Computed values

amorphous SiO2 surface at a coverage of 4.1 Si-CH3 groups per nm², C atom (in C5H2F6O2; bonded to 3 F and C; one of 2 alike) of reacted hexafluoroacetylacetone (enol) (turned into C6H5F6O2 (with CH3 from the slab, on Si)), 0.69 nm⁻² coverage / HSE06 ΔSCF on r²SCAN+rVV10 geometries (remark: not checked against measurements; one small patch, and a learned potential made the glass; other products may be lower) / core-level C 1s binding-energy shift relative to C bonded to 3 F and C in gaseous Hhfac, a mean over 2 such atoms: -1.55 eV
bare (111)-oriented copper surface, C atom (bonded to 3 H and C; one of 2 alike) of intact adsorbed iPrOH, 1.14 nm⁻² coverage / PBEsol ΔSCF on r²SCAN+rVV10 geometries (remark: not checked against measurements; the hole is probably overscreened in this small cell) / core-level C 1s binding-energy shift (relative to C bonded to 3 H and C in gaseous iPrOH, a mean over 2 such atoms, after adding the adsorbate-free surface's work function): -0.97 eV
Ru(0001)-(2×2) with 0.25 ML of O in hcp sites, C atom (bonded to O and 3 C; one of 4 alike) of intact adsorbed Hf(OtBu)4, 0.57 nm⁻² coverage / PBEsol ΔSCF on r²SCAN+rVV10 geometries (remark: not checked against measurements; a bond of the surface opens) / core-level C 1s binding-energy shift (relative to C bonded to O and 3 C in gaseous Hf(OtBu)4, after adding the adsorbate-free surface's work function): -0.31 eV
clean MgO(100), C atom (bonded to H, 2 C and Co; one of 5 alike) of intact adsorbed CoCp(CO)2, 0.71 nm⁻² coverage / r²SCAN ΔSCF on r²SCAN+rVV10 geometries (remark: not checked against measurements; less sure, as electrons probably drifted into a level that the hole pulls down) / core-level C 1s binding-energy shift (relative to C bonded to H, 2 C and Co in gaseous CoCp(CO)2): -0.37 eV / final-state (screening) part of the C 1s shift (relative to C bonded to H, 2 C and Co in gaseous CoCp(CO)2): -0.84 eV
hydroxyl-covered monoclinic HfO2(001) with a bridging OH density of 7.6 × 10¹⁴ cm⁻², C atom (in C9H21O3Ti; bonded to 3 H and C; one of 6 alike) of the adsorbed product of the step O-H* + Ti(OiPr)4 → O-Ti(OiPr)3* + iPrOH, 0.95 nm⁻² coverage / HSE06 ΔSCF on r²SCAN+rVV10 geometries (remark: not checked against measurements; the product may have lower forms) / core-level C 1s binding-energy shift (relative to C bonded to 3 H and C in gaseous Ti(OiPr)4): -0.35 eV
Mo(110) surface with a 1/2 ML (2×1) oxygen overlayer in threefold sites, C atom (bonded to N and 2 C; one of 2 alike) of intact adsorbed benzotriazole, 0.89 nm⁻² coverage / PBEsol ΔSCF on r²SCAN+rVV10 geometries (remark: not checked against measurements) / core-level C 1s binding-energy shift (relative to C bonded to N and 2 C in gaseous benzotriazole, a mean over 2 such atoms, after adding the adsorbate-free surface's work function): -0.70 eV
clean (100) surface of silicon with p(2×2) ordering of buckled dimers, C atom (bonded to N and 3 C) of intact adsorbed Ta(NtBu)(NEt2)3, 0.42 nm⁻² coverage / r²SCAN ΔSCF on r²SCAN+rVV10 geometries (remark: not checked against measurements; at best metastable, as a reacted form is lower) / core-level C 1s binding-energy shift (relative to C bonded to N and 3 C in gaseous Ta(NtBu)(NEt2)3): 0.48 eV / initial-state part of the C 1s shift (relative to C bonded to N and 3 C in gaseous Ta(NtBu)(NEt2)3): 1.66 eV / final-state (screening) part of the C 1s shift (relative to C bonded to N and 3 C in gaseous Ta(NtBu)(NEt2)3): -1.18 eV
clean (0001) surface of β-Si3N4, C atom (bonded to 3 H and Al, and to Si of the surface) of intact adsorbed AlMe2(OiPr), 0.67 nm⁻² coverage / HSE06 ΔSCF on r²SCAN+rVV10 geometries (remark: not checked against measurements; the surface is metastable, as it has a lower form; at best metastable, as a reacted form is lower) / C 1s BE shift from the gas-phase DMAI value for C with bonds to 3 H and Al: 1.61 eV
hydroxylated α-Al2O3(0001) surface with 15.3 bridging OH groups per nm², C atom (in a molecule with no bond to the surface; bonded to 3 H and C) of intact adsorbed BuPO3H2, 0.73 nm⁻² coverage / HSE06 ΔSCF on r²SCAN+rVV10 geometries (remark: not checked against measurements) / core-level C 1s binding-energy shift (relative to C bonded to 3 H and C in gaseous BuPO3H2): -0.80 eV
bare NiSi(010), in the setting Pnma, whose b is the shortest axis, C atom (bonded to 3 C and O) of intact adsorbed tBuOH, coverage 0.89 per nm² / RPBE ΔSCF on r²SCAN+rVV10 geometries (remark: not checked against measurements; the thin slab distorts; the surface is metastable, as it has a lower form) / core-level C 1s binding-energy shift (relative to C bonded to O and 3 C in gaseous tBuOH, after adding the adsorbate-free surface's work function): -0.29 eV
SiO2/4H-SiC(1-100), C atom (bonded to 1 H at 1.10 Å and 3 Si at 1.81 to 1.84 Å; bonded to the added H; 0.7 Å into the 4H-SiC from the interface) at interstitial H (charge -1; 1.7 Å into the 4H-SiC from the interface) in a stack / PBEsol ΔSCF on HSE06 geometries (remark: atoms' shifts narrowly missed their lab check; one small model of the interface) / C 1s core-level shift relative to the same atom in the defect-free structure: -2.31 eV / C 1s ΔBE, initial-state part (with defect minus without, same atom): -2.29 eV / core-hole screening contribution to the C 1s shift with respect to the same atom in the absence of the defect: -0.02 eV
clean TiN(100), C atom (in C2H5; bonded to 3 H and C) of the adsorbed product of the step ZnEt2 → ZnEt* + Et*, 0.86 nm⁻² coverage / RPBE ΔSCF on r²SCAN+rVV10 geometries (remark: not checked against measurements; the product may have lower forms) / C 1s core-level shift vs. C bonded to 3 H and C in gaseous DEZ (adsorbate-free surface work function added): -2.77 eV
AlN(0001) with 0.75 F per top-layer Al atom, C atom (bonded to 3 H and C) of intact adsorbed EtSH, 1.00 nm⁻² coverage / PBEsol ΔSCF on r²SCAN+rVV10 geometries (remark: not checked against measurements; the slab has an unscreened polarization field; a bond of the surface opens) / C 1s BE shift referenced to C with 3 H and one C as bonded neighbours in ethanethiol vapour: 0.45 eV
bare 4H-SiC(11-20), C atom (in CH3; bonded to 3 H, and to Si of the surface) of reacted SiMe3(NMe2) (split into C4H12NSi (on C and Si) and CH3 (on Si)), 0.93 nm⁻² coverage / r²SCAN ΔSCF on r²SCAN+rVV10 geometries (remark: not checked against measurements; other products may be lower) / ΔBE(C 1s) vs. C bonded to 3 H and 1 Si in Me3SiNMe2(g): -0.87 eV / C 1s core-electron binding-energy shift excluding final-state relaxation, relative to C coordinated by 3 H and Si in gas-phase SiMe₃(NMe₂): 0.89 eV / final-state component of the C 1s CLS vs C bonded to 3 H and Si in Me3SiNMe2(g): -1.76 eV